Crystal & Space group & System & Method & Remark & Result \\
\hline
K3NaO2 & P-3m1 & - & r²SCAN & doubtful: it relaxed to a cell whose proportions differ from the given one's by over 8% & atomic volume 24.5 Å³ per atom \\
ZrTaAlC & Imm2, No. 44 & - & SevenNet-0 (machine-learned potential) & - & polycrystalline shear wave velocity 2.493 km s⁻¹; elastic-constant Debye temperature TD 329.9 K \\
TaAl(100) surface & I41/amd, No. 141 & 9.8 Å film & PBEsol & - & average DOS within approximately ±0.2 eV of the Fermi level 0.742 states/eV per atom \\
1T-vanadium diselenide & P-3m1, No. 164 & - & r2SCAN+D3(BJ) & - & atomic volume 20.3 Å³ per atom \\
Nb3B2 & P4/mbm, No. 127 & substitutional molybdenum on the niobium site (6-fold site), 1 in 18 & mBEEF & - & average DOS within approximately ±0.4 eV of the Fermi level 0.288 states/eV per atom \\
Y3CuGa2Al3 & P31m, No. 157 & neutral yttrium on the aluminum site, 27-atom cell & PBEsol & - & average DOS within approximately ±0.4 eV of the Fermi level 0.472 states/eV per atom \\
B2 CoFe & Pm-3m & Pb substituting for Fe, 1 in 16 & PET-OMat-S (machine-learned potential) & - & substitution energy 1.96 eV \\
V2In & I4/mmm & (110) surface, 4.5 Å film & TM & - & average DOS within approximately ±0.2 eV of the Fermi level 1.260 states/eV per atom \\